compound, space group, functional, isotropic Migdal–Eliashberg critical temperature [K]
orthorhombic ScNiCu, Cmcm, isotropic Eliashberg theory in r2SCAN, 0.0
hexagonal Ti4SiN3, P6_3/mmc, isotropic Eliashberg theory in r2SCAN, 6.7
monoclinic Zr2Nb2C3, C2/m, isotropic Eliashberg theory in PBEsol, 0.0
monoclinic Sc8C2N3, C2/m, isotropic Eliashberg theory in PBEsol, 0.0
HfCu4Cd, F-43m, isotropic Eliashberg theory in r2SCAN, 0.0
orthorhombic ScHfGe4, Amm2, isotropic Eliashberg theory in r2SCAN, 0.0
TaGe, P213, isotropic Eliashberg theory in PBEsol, 0.0
monoclinic AgCd5, Cm, isotropic Eliashberg theory in r2SCAN, 0.0